DFT results

| Formula | System | Theory | Remark | Stable charge state at the a-InGaZn4O7 VBM [e] | q(E_F = E_CBM), a-InGaZn4O7 [e] |
|---|---|---|---|---|---|
| regular O atom (as a self-trapping site) near the interface of amorphous Al2O3 on amorphous InGaZn4O7 | 5.6 Å into the amorphous InGaZn4O7 from interface 1, at a site bonded to 1 In + 2 Zn | HISS | one site in one model; shallow levels aren't counted | 1 | 0.00 |
| substitutional nitrogen (N_O) near the interface in an amorphous HfO2-on-InGaZn4O7 stack, both layers amorphous | 1.9 Å into the amorphous InGaZn4O7 from interface 2, at a site bonded to 1 Ga + 1 In + 2 Zn | TASK | one site in one model; shallow levels aren't counted; a nearby site is lower; a lower state of another sort isn't counted; includes a wider rearrangement of the stack; a more oxidized form may be more stable | 5 | -1 |